DFT results

We ran r²SCAN shifted to the HSE06 gap on Rb<sub>3</sub>Nb<sub>3</sub>O<sub>6</sub>(BO<sub>3</sub>)<sub>2</sub> in P31m and found that its direct absorption onset at α = 1 μm⁻¹ is 4.60 eV, its calculated absorption threshold measured from the band-gap energy is 0.54 eV, its direct absorption onset at α = 10 μm⁻¹ is 4.88 eV, its optical absorption coefficient for vertical transitions at a wavelength of 589 nm is 0.00 per μm and its theoretical maximum power conversion efficiency of a 0.5 μm thick solar cell from direct absorption is 0.0 %.

We ran DFT (r2SCAN) on Ta<sub>2</sub>NbC<sub>3</sub> in Immm and found that its electronic density of states at the Fermi level N(E<sub>F</sub>) is 0.31 per eV per atom.